Within rev-vdW-DF2, substitutional Al at the Si site 4.2 Å below the Si-terminated (011) surface of MnP-type RhSi (axes b < a < c) is found to have a h_Al above the clean-surface top atomic plane of -4.24 angstrom, a distance of Al from the ideal lattice position of 0.04 angstrom, a shortest Al–Rh distance of 2.46 angstrom, a shortest Al–Si distance of 2.67 angstrom, a q_Bader(Al) of 1.89 e and a greatest distance moved by a host atom of 0.08 angstrom.